Simulation summary

1. ordered Hf0.5Zr0.5O2 (Pc, #7), (010) in-plane biaxial strain of +2.25%, no out-of-plane cell relaxation: PBE average nearest-neighbor distance 2.092 angstrom, minimum first-shell distance around Zr 2.076 angstrom, first-shell Zr bond distance (max.) 2.371 angstrom
2. SnPt2Se6 (P-3m1, #164), -0.8% uniaxial strain parallel to [1-100]: PBE+D3(BJ) N(E) within ~0.2 eV of EF 0.163 states/eV per atom, E(ε) − E(0) 0.411 meV atom⁻¹, stress along the uniaxial loading direction (positive for tension) -0.789 GPa
3. BaHgS2 (R-3m): PBEsol harmonic average of the effective mass of holes over crystal directions 0.793 m₀, GH 3.33 GPa, Young's modulus (Voigt–Reuss–Hill average) 9.61 GPa, elastic constant C11 30.06 GPa, elastic constant C12 20.49 GPa, elastic constant C13 25.15 GPa
4. magnesium dichloride (P4_2/mnm, #136): WC harmonic average of the effective mass of holes over crystal directions 1.459 m₀
5. Al2SeS (P-6m2): PET-OMat-S+D3(BJ) (machine-learned potential) atomic volume 22.9 Å3/atom
6. thallium(I) iodide, 2D sheet, both in-plane lattice constants changed by +0.5%: LDA softest optical mode frequency at q = 0 (negative if unstable) 20.23 cm^-1
7. ScGe2SbS5, 2D sheet: RPBE (remark: doubtful) ionization energy 6.31 eV
8. YLaCo2Si2 (P4mm, #99), under 4 GPa: PET-OMat-S (machine-learned potential) atomic volume 17.7 Å3/atom